First-principles data

## LaZnO₂ (lanthanum zinc oxide) (Pmm2)
r²SCAN results
net magnetic moment μ: 0.0 μB/atom

## MoMn₂GeC (Cmcm)
r²SCAN results
net magnetic moment μ: 0.0 μB/atom

## Cr2WSe5 (C2/m)
r2SCAN+rVV10 results
net magnetic moment μ: 0.0 μB/atom

## W₂AlB₂ (tungsten aluminum boride) (Cmmm)
PBEsol results
net magnetic moment μ: 0.0 μB/atom

## Hf2Te (P-3m1)
r2SCAN+D4 results
net magnetic moment μ: 0.0 μB/atom

## Cs₅KAsI₃ (C2/m)
r2SCAN+rVV10 results
net magnetic moment μ: 0.0 μB/atom

## MoRe₇Fe₄ intermetallic (R3m)
r²SCAN results
net magnetic moment μ: 0.0 μB/atom

## ordered Cd₀.₄Zn₀.₆O (Cmc2₁)
r²SCAN results
net magnetic moment μ: 0.0 μB/atom